Calculated properties

The complex formed by C in an interstitial position and an Al monovacancy in Cu₃Al (Pmmn, #59) (in the setting with a < b) was studied in r2SCAN + defect scattering theory (remark: not checked against measurements; only metastable, as the same atoms are lower as a pair; another form has nearly the same energy), where its direction-averaged residual resistivity per atomic percent in the dilute limit equals 12.2 μΩ cm per at.%, its dilute-limit defect resistivity per at.% for current along a equals 9.40 μΩ cm per at.%, its b-axis residual resistivity per atomic percent in the dilute limit equals 14.2 μΩ cm per at.% and its Δρ0,c per at.% in the dilute limit equals 12.9 μΩ cm per at.%.
O at a vacancy of Cu near Cu on Al's site in Cu₂Al₃ (P-3m1, #164) (replacing one 1a Al atom) was studied in r2SCAN + defect scattering theory (remark: not checked against measurements), where its direction-averaged residual resistivity per atomic percent in the dilute limit equals 32.4 μΩ cm per at.%, its dilute-limit defect resistivity per at.% for current along a equals 28.7 μΩ cm per at.% and its Δρ0,c per at.% in the dilute limit equals 40.0 μΩ cm per at.%.